Computed values

Gd2CoGe2 (001) (space group No. 12), Gd termination above Ge by r²SCAN => moment within spheres of topmost atoms (Gd) 7.11 μB, moment within spheres of topmost atoms (Co) 1.43 μB
orthorhombic perovskite CaCrO3 by r2SCAN+U => nearest neighbours (Cr–O) 1.88 Å, nearest neighbours (Ca–O) 2.33 Å
β-gallium sesquioxide (space group No. 12), Ge_Ga-N_O complex by r²SCAN (remark: Ge_Ga–N_O(+5) is lower with its parts further apart; Ge_Ga–N_O(+5) may not be converged) => metastable transition level above valence band (+5/+4) -0.12 eV
SrMnSbF (space group P4/nmm), (100) surface, ending in SrMnSbF over SrMnSbF, from the bulk band edges by HSE => electron affinity 2.46 eV
Bi2Cr3O8 (space group P63mc), neutral Bi vacancy, site 2b at 1/3 2/3 0, Bi-rich by r2SCAN+U => unrelaxed formation energy 5.06 eV, change of net moment -3 μB
β-dialuminium titanium pentaoxide, H_i by r2SCAN with HSE06 band edges => transition level above valence band (+1/0) 3.85 eV, transition level below conduction band (+1/0) 0.90 eV, transition level above valence band (0/-1) 4.11 eV, transition level below conduction band (0/-1) 0.64 eV
La6Sn3O2 (103) (space group No. 139), Sn termination above 2 La by r²SCAN => outer atoms move out from slab middle (Sn) -0.28 Å
Ba2TiOF6 (space group No. 9), H_i by HSE (remark: further charges may be stable) => transition level above valence band (+1/0) 4.46 eV, transition level below conduction band (+1/0) 1.41 eV
diamond-cubic Ge (space group Fd-3m), B on Ge's site next to B on Ge's site by r²SCAN => binding energy (positive if they attract) (B_Ge(-1) + B_Ge(-1) → B_Ge–B_Ge(-2)) -0.68 eV
Mg4TeSe2S (space group No. 115), Al_Mg, site 2g at 0 0.5 0.15, in the growth that favours it most by r2SCAN+rVV10 with HSE06 band edges (remark: further charges may be stable) => formation energy with Fermi level in mid gap 0.05 eV
BaAl2(P2O7)2 (space group P-1), Ba vacancy by HSE => transition level above valence band (0/-2) 1.35 eV, transition level below conduction band (0/-2) 6.13 eV
BaSc2Si3O10 (001) (space group No. 11), 2 O (out of BaO2) termination above Ba (out of BaO2) and Si2O2, from the bulk band edges by HSE => electron affinity 0.79 eV